compound; space group; functional; result
Ti3Pt2Si; P4/mmm, No. 123; DFT-r2SCAN; "ρ 10.43 g cm⁻³; average distance from each atom to its closest neighbor 2.719 Å; lattice parameter a 2.795 Å; c 11.45 Å; average of the 12 shortest interatomic distances from the Si site 2.724 Å"
MgMoRuIr; F-43m, No. 216; DFT-r2SCAN; "ρ 11.67 g cm⁻³; average distance from each atom to its closest neighbor 2.673 Å; lattice parameter a 6.174 Å; average of the 8 shortest interatomic distances from the Mo site 2.673 Å"